Q: What does r2SCAN+rVV10 give for a surface Si atom (bonded to 3 Co and 3 Si, and to O of the adsorbate; 0.1 Å above the adsorbate-free surface's top heavy atom; one of 2 alike) beside intact adsorbed O2 on bare CoSi2(111), ending in a Si-Co-Si trilayer (coverage 0.91 per nm²) (remark: at best metastable, as a reacted form is lower; a bond of the surface opens)?
A: The shortest bond length Si-Co is 2.19 Å, the longest bond length Si-Co is 2.37 Å, the shortest bond length Si-Si is 2.42 Å, the longest bond length Si-Si is 2.58 Å and the bond length Si-O (to the adsorbate) is 1.70 Å.